Calculated properties

compound, case, functional, remark, result
low quartz (silica), "Na_i–S_O, charge -1, atom: S with 1 Si at 1.99 Å and 1 Na at 2.54 Å, part of the defect", PBEsol ΔSCF on r²SCAN geometries, "such values missed their lab check, which had only other elements", ΔE_B(S 2p) relative to S_O (q = 0) -2.72 eV
a free-standing (112) film of 8 cation layers cut from tetragonal (P42/nmc) ZrO2, "indexed on a 3.6 × 3.6 × 5.2 Å cell, 1×2 cell, bare", PBEsol on r²SCAN+rVV10 geometries, not checked against measurements, parent bulk phase energy with the monoclinic (P21/c) bulk set to zero 78.7 meV per cation
"amorphous mixed oxide of indium, gallium and zinc in the atomic proportions 3:1:1", "O atom (bonded to 3 In and 1 Ga; 3.68 Å from the defect) at an O vacancy (charge +2; the missing O was bonded to 3 In; nearest metals In at 2.6 Å, In at 2.6 Å, In at 2.7 Å, In at 3.1 Å and In at 3.5 Å)", r2SCAN, "such values missed their lab check; a learned potential made the glass; the sign means little, as η is near 1", ¹⁷O C_Q 1.49 MHz; quadrupolar asymmetry parameter η_Q 1
LiNbO3-type lithium tantalate, "C_i defect, Δμ_i = 0 for all elements, relative to the elemental phases", HSE06, a lower state may be missing; not checked against measurements, formation energy E_f of the defect with charge -2 for a Fermi level at the top of the valence band 14.27 eV
gaseous tris(acetylacetonato)cobalt (Co(acac)3), "Co atom (bonded to 6 O), isolated molecular species", HSE06 ΔSCF on r²SCAN+rVV10 geometries, "its calibration, in a metal, may not carry over; functionals disagree widely; less sure for a transition metal in a compound", Co 2p3/2 photoelectron peak position on a vacuum-referenced binding-energy scale calibrated with one experimental line 787.88 eV
polar Pca2₁ HfO2 containing Ba on 3.12% of cation sites together with compensating O-site vacancies on 1.56% of O sites, "(111) film with ε_xx = ε_yy = -1% in the film plane, one Hf31BaO63 SQS supercell, homogeneous reversal, former spacer layers carrying the polarization afterwards and former polar layers acting as spacers", r²SCAN+rVV10, not checked against measurements; the saddle didn't fully converge; the band's highest image may be no saddle, ferroelectric switching barrier 88.1 meV per formula unit
β-Si3N4(0001) with 6.0 F and 6.0 NH per nm², "etch step (*N)2SiF2 + HF(g) → (*N)SiF3 + *NH (HF breaking the Si-N back bond; once the site has reacted with 1 HF; the site also has a dative bond to *NH2), 1.50 nm² cell", HSE06-D3(BJ)//r²SCAN+rVV10, not checked against measurements; other bonds change too, ΔE_rxn from isolated reactants to product -1.49 eV; reaction energy ΔE at the best site identified (product minus isolated reactants) -1.49 eV
amorphous WO3 with 4.1 OH per nm² (a model of tungsten's native oxide), "trichloro(cyclopentadienyl)hafnium adsorbed, 1.46 nm² cell, gas at 10 Pa", transition-state theory on ωB97M-V//r²SCAN+rVV10, not checked against measurements; one patch of a glass that a learned potential made, "log10(equilibrium coverage) of the molecularly adsorbed species at 250 °C, as a fraction of sites and with reactions neglected -2.5"
the gas-phase dissociation SbH2F⁺ (rearranged) → SbHF + H⁺, -, ωB97M-V//ωB97X-D3(BJ), not checked against measurements, energy change on dissociation at 0 K 6.85 eV
"thermal AB-cycle ALD of Mo3Si (A = MoF6, B = SiH3Cl) on Si-terminated Mo3Si(110)", "doses: 10 Pa for 2 s then 100 Pa for 10 s, with 5 s purges", a mean-field microkinetic model on rev-vdW-DF2 (worse than guessing on published processes), "this model missed its lab check; some by-products' volatility is assumed; saturation is unsure, as dense layers rebuild the surface; self-limited growth, off the film's composition; the amount may depend on the film's assumed reach", net Mo growth per cycle at 200 °C 15 atoms/nm²; net Si growth per cycle at 200 °C 30 atoms/nm²; net Mo growth per cycle at 300 °C 15 atoms/nm²; net Si growth per cycle at 300 °C 31 atoms/nm²; net Mo growth per cycle at 400 °C 18 atoms/nm²; net Si growth per cycle at 400 °C 35 atoms/nm²
"TiN (100), bare", "reaction [C5H7O2]* + Hf(NMe2)4 → NMe2* + [C5H7O2]Hf(NMe2)3* (Hf(NMe2)4 = tetrakis(dimethylamido)hafnium) at a full inhibitor layer of acetylacetone (enol) (bound by Hacac → C5H7O2* + ½ H2; 3.4 per nm²), less one molecule per cell,, in-plane cell area 1.78 nm², pressure of the gas 10 Pa", transition-state theory on rev-vdW-DF2//r²SCAN+rVV10, "not checked against measurements; other bonds change too; the product can fall back, so it assumes a further step that takes 1 s; with estimated vibrations", "lg(r_net / s⁻¹) per site, competing pathways excluded, T = 150 °C -22.8; lg(r_net / s⁻¹) per site, competing pathways excluded, T = 250 °C -21.5; lg(r_net / s⁻¹) per site, competing pathways excluded, T = 350 °C -21.3"
"one Ru atom on free-standing pristine monolayer 1H-WSe2, at 6% biaxial tension", at its adsorption site, r²SCAN+rVV10, this method missed its lab check, normal distance to the central plane of the 2D layer 2.63 Å
SiH3 adsorbed on Si-terminated NiSi2(111), -, rev-vdW-DF2, -, d_min(Si_ads-Si_surf) 2.34 Å; intramolecular Si–H bond length of the adsorbed species 1.50 Å
gas-phase reaction Mg(CF3)Cl → MgCl + CF3, -, CCSD(T)//PBE0-D3(BJ), not checked against measurements, BDE_298 269.7 kJ mol⁻¹
the gas-phase dissociative electron attachment e⁻ + Sn(SiH3)4 → Sn(SiH3)3⁻ + SiH3, -, r²SCAN-D4//ωB97X-D3(BJ), not checked against measurements, minimum energy thermochemically required for the reaction at 0 K -0.02 eV
reaction MoHF3(g) + e⁻ → MoF3⁺(g) + H(g) + 2e⁻, -, PBE0-D3(BJ)//ωB97X-D3(BJ), not checked against measurements, minimum energy thermochemically required for the reaction at 0 K 11.89 eV